DFT results

[PBE] Ag in Fm-3m, (001) surface, 12.2 Å film (remark: doubtful: it includes the strain energy of another functional's geometry): γ_surf = 0.8 J m-2 [experimental value: Ag (Fm-3m): mean surface energy = 1.14 J/m² (crystal-vapor)]
[PBEsol] (112̄0) B1 P1 Ta2 surface in R3̄m, 10.0 Å thick film: γ_surf = 2.7 J m-2
[MACE-MPA-0+D3(BJ) (machine-learned potential)] Al2 As1 In2 P3 in Pm, selenium at the arsenic position, 1 out of 4: ΔE_sub = -0.6 eV
[PBE0@PBE] Al1 Se1 in P6̄m2, sulfur at the selenium position (site 2 of 2), 1 out of 16: calculated maximum gap around the Fermi energy = 2.553 eV, calculated HOMO-LUMO energy gap ΔEHL = 2.553 eV